Simulation summary

Task: estimate the rev-vdW-DF2//r2SCAN+rVV10 result for the etch step (*GeH)(*Si)2Si(OH) + H2O(g) + H2O(g) → (*Si)2Si(OH)2 + *GeH2 + H2O(g) (H2O breaking the Si-Ge dimer bond, with a second H2O as the proton's relay) on Si0.5Ge0.5(100), with OH on each dimer's Si and H on its Ge, on alternate sides of the row (at the Si that starts bonded to O at 1.66, Si at 2.35, Si at 2.36 and Ge at 2.47 Å, whose 2.47 Å bond breaks, 1.22 nm² cell) (remark: not checked against measurements; one random arrangement of the alloy).
Answer: E(slab with both reactants co-adsorbed) − E(slab) − ΣE(isolated molecules) -1.28 eV, E(separated products) − E(separated reactants) -0.93 eV, reaction energy before product desorption (relative to isolated reactants) -1.25 eV and desorption energy of the gas-phase product 0.32 eV

Q: What does r2SCAN+rVV10 give for the etch step (*N)3Si(NH2) + HF(g) + HF(g) → (*N)3SiF + HF(g) + NH3(g) (HF replacing NH2, with a second HF as the proton's relay) on amorphous Si3N4 with 4.3 NH2 and 4.3 NH per nm² (at a site where one Si atom starts bonded to N at 1.73, N at 1.73, N at 1.79, N at 1.79 Å, 1.16 nm² cell) (remark: not checked against measurements; a proton is already shared or passed in the adsorbed state; one patch of a glass that a learned potential made; one site of one small amorphous model; the surface is metastable, as it has a lower form)?
A: The initial-state coadsorption energy E_coads for both molecules (negative values indicate binding) is -1.90 eV.

Q: What does rev-vdW-DF2//r2SCAN+rVV10 give for the etch step *Ti + *OH + HF(g) + NH3(g) → *Ti-F + H2O(g) + NH3(g) (HF turning OH into H2O, with NH3 as the proton's relay, with its F going to Ti) on SrO-terminated tetragonal SrTiO₃(001), hydroxylated with 3.3 μ2-OH (Sr–OH–Sr) and 3.3 lattice OH nm⁻² (1.21 nm² cell) (remark: not checked against measurements; the surface is metastable, as it has a lower form)?
A: The initial-state coadsorption energy E_coads for both molecules (negative values indicate binding) is -1.41 eV, the E_rxn, isolated reactants to isolated products is 0.18 eV, the ΔE (separated reactants → separated products, best site) is -0.30 eV and the ΔE from separated reactants to adsorbed products, prior to desorption is -1.15 eV.

Task: estimate the HSE06-D3(BJ)//r2SCAN+rVV10 result for the etch step *AlF2 + *O + HF(g) + HF(g) → *AlF2-F + *O-H + HF(g) (HF splitting its H-F bond over AlF2 and O, with a second HF as the proton's relay) on fluorinated α-Al₂O₃(0001) with 5.1 terminal and 5.1 bridging F per nm² (1.37 nm² cell) (remark: not checked against measurements).
Answer: E(slab with both reactants co-adsorbed) − E(slab) − ΣE(isolated molecules) -1.40 eV and overall reaction energy at the best site identified (reactants and products both separated) -0.66 eV

Task: estimate the RPBE//r2SCAN+rVV10 result for the etch step (*O)3SiF + HF(g) + H2O(g) → (*O)2SiF2 + *OH + H2O(g) (HF breaking the Si-O back bond, with H2O as the proton's relay; once the site has reacted with 1 HF) on clean α-quartz SiO₂(0001) with siloxane-bridge termination (1.44 nm² cell) (remark: not checked against measurements).
Answer: E(slab with both reactants co-adsorbed) − E(slab) − ΣE(isolated molecules) -0.29 eV, E(separated products) − E(separated reactants) 0.44 eV, overall reaction energy at the best site identified (reactants and products both separated) -0.07 eV and reaction energy before product desorption (relative to isolated reactants) 0.32 eV

Task: estimate the r2SCAN+rVV10 result for the etch step *Ga + *OH + HCl(g) + H2O(g) → *Ga-Cl + H2O(g) + H2O(g) (HCl turning OH into H2O, with H2O as the proton's relay) on OH/H-terminated GaAs(110) (OH on every top Ga, H on every top As) (1.35 nm² cell) (remark: not checked against measurements; the surface is metastable, as it has a lower form).
Answer: initial-state coadsorption energy E_coads for both molecules (negative values indicate binding) -1.16 eV, E_rxn, isolated reactants to isolated products -0.43 eV, ΔE (separated reactants → separated products, best site) -0.80 eV and ΔE from separated reactants to adsorbed products, prior to desorption -1.84 eV

Task: estimate the RPBE//r2SCAN+rVV10 result for the etch step *TiF + *O + HF(g) + HF(g) → *TiF-F + *O-H + HF(g) (HF splitting its H-F bond over TiF and O, with a second HF as the proton's relay) on (001) face of fluorinated anatase TiO₂ with a terminal F coverage of 4.7 per nm² (1.28 nm² cell) (remark: not checked against measurements).
Answer: initial-state coadsorption energy E_coads for both molecules (negative values indicate binding) -0.31 eV, E_rxn, isolated reactants to isolated products -0.31 eV, ΔE from separated reactants to adsorbed products, prior to desorption 0.01 eV and desorption energy (E_des) of the gas-phase product -0.32 eV

Q: What does HSE06-D3(BJ)//r2SCAN+rVV10 give for the etch step (*Si)3Si(OH) + HF(g) + HF(g) → (*Si)3SiF + HF(g) + H2O(g) (HF replacing OH, with a second HF as the proton's relay) on Si(111), with one OH on each top Si atom (1.15 nm² cell) (remark: not checked against measurements)?
A: The E(slab with both reactants co-adsorbed) − E(slab) − ΣE(isolated molecules) is -1.53 eV, the E(separated products) − E(separated reactants) is -0.27 eV, the reaction energy before product desorption (relative to isolated reactants) is -1.56 eV and the combined desorption energy of the two volatile products is 1.30 eV.